According to HSE06, an interstitial vanadium atom in diamond cubic silicon (charge 0, spin 5/2, about Td symmetry, nucleus: Si with 4 Si at 2.31 to 2.35 Å, 4.8 Å from the atom with the most spin, mean of 4 alike) (remark: the ground state is unsure; the isotropic part lacks core polarization) has an isotropic ²⁹Si hyperfine coupling a of -2.80 MHz and an axial ²⁹Si hyperfine coupling b (A∥ = a + 2b) of 0.01 MHz.
According to PBEsol on HSE06 geometries, a Si antisite on the C site complexed with a C vacancy defect in 4H-silicon carbide (P63mc, hexagonal) (4H polytype, charge +1, spin 1/2, on the quasi-cubic site of C and the quasi-cubic site of C, about C1 symmetry, nucleus: Si with 3 C at 1.84 to 1.88 Å, with the most spin) (remark: the isotropic part lacks core polarization) has an isotropic ²⁹Si hyperfine coupling a of -118 MHz and an axial ²⁹Si hyperfine coupling b (A∥ = a + 2b) of -21.7 MHz.